Simulation summary

rock-salt CsF (Fm-3m) / HSE06+D3 / theoretical minimum direct energy gap 7.49 eV